Computed values

When an ordered monolayer of the carboxylic acid C5H10O2 (R-COOH → RCOO* + H*, R = butyl, H* on a surface anion) on bare rutile GeO₂(110) (areal density 2.8 nm⁻², 1-molecule supercell) is calculated with rev-vdW-DF2 (remark: not checked against measurements; sensitive to the slab's thickness), the reaction energy per molecule (from the uncoated surface and the gas, negative if favourable) is -2.37 eV and the reaction energy per area (from the uncoated surface and the gas, negative if favourable) is -6.6 eV/nm².